Calculated properties

Q: What does PBEsol on r²SCAN+rVV10 geometries give for a freestanding Hf₀.₅Zr₀.₅O₂ membrane with (100) faces and 6 cation layers, derived from the polar oIII polymorph (Pca2_1) (polar axis c, Hf and Zr in alternate planes, 1×2 cell, bare, doped with 1 La for Hf and 1 F for O per 51 Å² cell, dopants in the middle layers) (remark: not checked against measurements)?
A: The lanthanum dissolution energy (hexagonal La₂O₃ + HF in, monoclinic HfO₂ + H₂O out) is -0.246 eV per La.

Task: estimate the one-shot HSE06 on r²SCAN+rVV10 orbitals and geometries result for a free-standing (111) film of 6 cation layers cut from monoclinic (P21/c) ZrO2 (bare, doped with 1 La for Zr and 1 interstitial H per 49 Å² cell, dopants in the second cation layer) (remark: not checked against measurements).
Answer: solution energy relative to hexagonal La₂O₃, H₂O and monoclinic ZrO₂ -0.042 eV per La